| Formula | Symmetry | Case | Functional | Remark | Result | experimental value |
|---|---|---|---|---|---|---|
| trigonal Ag3In | P-3m1 | +1.2% biaxial strain in the (0001) plane | r²SCAN | - | cell parameter a 3.064 Å; lattice constant c 9.423 Å; crystal density 9.503 g cm⁻³; ⟨dNN⟩ 2.913 Å; shortest In–X distance (X in the first shell) 3.014 Å; longest In bond length in the first coordination shell 3.064 Å | - |
| rhombohedral SrMn2Sb2O7 | R32 | - | PBE+U | - | net magnetization 0.67 μB/atom | - |
| orthorhombic W3MoSe8 | Imm2 | +0.8% biaxial strain in the (010) plane | PBE+D3(BJ) | - | longest W bond length in the first coordination shell 2.541 Å; ε⊥ (normal to the (010) plane) -0.307 % | - |
| orthorhombic PbMoCSn | Pmm2 | - | LDA | - | computed energy gap 0.00 eV | - |
| monoclinic FeCoPd2B4 | Pm | - | r²SCAN | - | electronic DOS in a window of about ±0.2 eV centered on the Fermi energy 0.279 states/eV per atom | - |
| monoclinic GaSc2BN4 | Pm | - | SevenNet-0 (machine-learned potential) | - | cell volume per atom 10.5 Å^3/atom | - |
| TiMo2NbSi4 | Pmm2 | - | WC | - | cell volume per atom 14.8 Å^3/atom | - |
| KTlCr2F6 | Fm-3m | +2% biaxial strain in the (001) plane | LDA | - | maximum local spin moment 3.131 μ_B | - |
| tetragonal Pb2BiVO6 | P4/mmm | at 4 GPa | GGA-PBEsol | not the ground state | cell parameter a 4.115 Å; lattice constant c 8.042 Å; crystal density 9.393 g cm⁻³; ⟨dNN⟩ 2.103 Å; shortest Bi–X distance (X in the first shell) 2.058 Å; longest Bi bond length in the first coordination shell 2.229 Å | - |
| rock-salt lithium chloride | - | - | GW (G0W0 from PBE) | - | computed Eg^dir 9.058 eV | band gap 9.4 eV (NaCl structure) |
| monoclinic HfTiVN3 | C2/c | - | GGA-PBE | - | ΔHf -1.47 eV per atom | - |
| cubic ZrNbN2 | Fd-3m | - | GGA-PBEsol | doubtful | energy relative to the P4/mmm ordering -24.86 meV per atom | - |
| rhombohedral Al2PAs | R3m | - | MACE-MPA-0+D3(BJ) (machine-learned potential) | - | ΔHf -0.50 eV per atom | - |
| trigonal As3Se2S | P-3m1 | - | r²SCAN | - | electronic DOS in a window of about ±0.2 eV centered on the Fermi energy 0.523 states/eV per atom | - |
| K3AgCr2O8 | P-3m1 | - | GGA-PBE | - | ΔHf -1.81 eV per atom | - |
| rock-salt germanium carbide | Fm-3m | - | WC | - | electronic DOS in a window of about ±0.2 eV centered on the Fermi energy 0.426 states/eV per atom; Fermi velocity averaged over the Fermi surface 7.238 10⁵ m/s | - |